Compound  System  Functional  Remark  Result
Zn + La system (two neutral atoms in free space)  lowest electronic state found, head-on collision, by centre-of-mass energy  scalar-relativistic MP2  not checked against measurements; less sure, as one determinant describes the pair poorly  closest-approach distance at 1 eV 2.296 Å; closest-approach distance at 3 eV 2.054 Å
Ar + Ru system (two neutral atoms in free space)  lowest electronic state found, head-on collision, by centre-of-mass energy  scalar-relativistic r2SCAN  not checked against measurements  closest-approach distance at 1 eV 2.229 Å; closest-approach distance at 3 eV 1.882 Å; closest-approach distance at 10 eV 1.586 Å; closest-approach distance at 30 eV 1.314 Å; closest-approach distance at 100 eV 1.030 Å; closest-approach distance at 300 eV 0.802 Å
Tc + Sn system (two neutral atoms in free space)  lowest electronic state found, head-on collision, by centre-of-mass energy  scalar-relativistic PBE0  not checked against measurements  closest-approach distance at 1000 eV 0.703 Å; closest-approach distance at 3000 eV 0.504 Å
Ge + Hf system (two neutral atoms in free space)  lowest electronic state found, head-on collision, by centre-of-mass energy  scalar-relativistic PBE0  not checked against measurements  closest-approach distance at 300 eV 0.885 Å; closest-approach distance at 1000 eV 0.661 Å; closest-approach distance at 3000 eV 0.4853 Å
P + Co system (two neutral atoms in free space)  lowest electronic state found, head-on collision, by centre-of-mass energy  scalar-relativistic CCSD(T)  not checked against measurements  closest-approach distance at 1 eV 1.579 Å; closest-approach distance at 3 eV 1.491 Å; closest-approach distance at 10 eV 1.325 Å; closest-approach distance at 30 eV 1.119 Å; closest-approach distance at 100 eV 0.878 Å; closest-approach distance at 300 eV 0.681 Å
Mg + Zr system (two neutral atoms in free space)  lowest electronic state found, head-on collision, by centre-of-mass energy  scalar-relativistic MP2  not checked against measurements  closest-approach distance at 3 eV 2.042 Å; closest-approach distance at 10 eV 1.619 Å; closest-approach distance at 30 eV 1.314 Å; closest-approach distance at 100 eV 0.994 Å; closest-approach distance at 300 eV 0.717 Å; closest-approach distance at 1000 eV 0.4979 Å
Hg + Bi system (two neutral atoms in free space)  lowest electronic state found, head-on collision, by centre-of-mass energy  scalar-relativistic r2SCAN  not checked against measurements  closest-approach distance at 300 eV 1.081 Å; closest-approach distance at 1000 eV 0.819 Å; closest-approach distance at 3000 eV 0.611 Å
P + Sc system (two neutral atoms in free space)  lowest electronic state found, head-on collision, by centre-of-mass energy  scalar-relativistic LDA  not checked against measurements  closest-approach distance at 1000 eV 0.4426 Å; closest-approach distance at 3000 eV 0.2872 Å
Ca + V system (two neutral atoms in free space)  lowest electronic state found, head-on collision, by centre-of-mass energy  scalar-relativistic ωB97M-V  not checked against measurements  closest-approach distance at 1000 eV 0.4854 Å; closest-approach distance at 3000 eV 0.3242 Å
B + C system (two neutral atoms in free space)  lowest electronic state found, head-on collision, by centre-of-mass energy  scalar-relativistic Hartree-Fock  not checked against measurements  closest-approach distance at 1 eV 1.079 Å; closest-approach distance at 3 eV 1.027 Å; closest-approach distance at 10 eV 0.917 Å; closest-approach distance at 30 eV 0.748 Å; closest-approach distance at 100 eV 0.4967 Å; closest-approach distance at 300 eV 0.3164 Å
Cl + Rh system (two neutral atoms in free space)  lowest electronic state found, head-on collision, by centre-of-mass energy  scalar-relativistic MP2  not checked against measurements  closest-approach distance at 1000 eV 0.557 Å; closest-approach distance at 3000 eV 0.3815 Å
Be + Ga system (two neutral atoms in free space)  lowest electronic state found, head-on collision, by centre-of-mass energy  scalar-relativistic Hartree-Fock  not checked against measurements  closest-approach distance at 1 eV 1.847 Å; closest-approach distance at 3 eV 1.590 Å; closest-approach distance at 10 eV 1.280 Å; closest-approach distance at 30 eV 0.972 Å; closest-approach distance at 100 eV 0.694 Å; closest-approach distance at 300 eV 0.4938 Å
Ru + Tl system (two neutral atoms in free space)  lowest electronic state found, head-on collision, by centre-of-mass energy  scalar-relativistic LDA  not checked against measurements  closest-approach distance at 300 eV 0.988 Å; closest-approach distance at 1000 eV 0.745 Å; closest-approach distance at 3000 eV 0.547 Å
an isolated pair of neutral Tc and Cs atoms  lowest electronic state found, head-on collision, by centre-of-mass energy  scalar-relativistic r2SCAN  not checked against measurements  closest-approach distance at 300 eV 0.978 Å; closest-approach distance at 1000 eV 0.716 Å; closest-approach distance at 3000 eV 0.515 Å
pair of neutral Si atoms in vacuum  lowest electronic state found, head-on collision, by centre-of-mass energy  scalar-relativistic CCSD(T)  not checked against measurements  closest-approach distance at 1 eV 1.631 Å; closest-approach distance at 3 eV 1.549 Å; closest-approach distance at 10 eV 1.379 Å; closest-approach distance at 30 eV 1.138 Å; closest-approach distance at 100 eV 0.834 Å; closest-approach distance at 300 eV 0.606 Å
an isolated pair of neutral B and K atoms  lowest electronic state found, head-on collision, by centre-of-mass energy  scalar-relativistic CCSD(T)  not checked against measurements  closest-approach distance at 1000 eV 0.2994 Å; closest-approach distance at 3000 eV 0.1718 Å